Simulation summary

thorium diantimonide (ThSb<sub>2</sub>), film, in (100) orientation,, about 9 Å thick; DFT (PBEsol); average DOS within approximately ±0.2 eV of the Fermi level: 0.681 states/eV per atom
Li<sub>2</sub>IrReO<sub>6</sub> (R-3, no. 148), (11-20) surface plane, 5.1 Å film; HSE06@PBE; electron affinity: 4.25 eV
Pt2GeSi (Pmc21); DFT-LDA (remark: without LO-TO splitting); ω<sub>max</sub>(Γ): 389 cm⁻¹
quartz (silica) (P3<sub>2</sub>21, no. 154), (0001) surface plane, 16.3 Å film; DFT-LDA; VBM depth below vacuum: 8.65 eV [measured: SiO2 (amorphous): ionisation energy = 9.4 eV]